First-principles data

Formula & Symmetry & Case & Theory & Theoretical E_gap [eV] \\
\hline
Al3AgNa2O6 & #12 & C2/m ordering, 67% unlike pairs & r2SCANh & 3.7 \\